Calculated properties

According to r2SCAN meta-GGA, Ag5CrGa5Mn4Te15 (space group Cm, monoclinic) (temperature: 300) has a four-phonon contribution to the total scattering rate of heat-carrying phonons at 300 K (r2SCAN) of 19 % and a phonon mean free path at 50% cumulative lattice thermal conductivity at 300 K (BTE, r2SCAN) of 64.4 nm.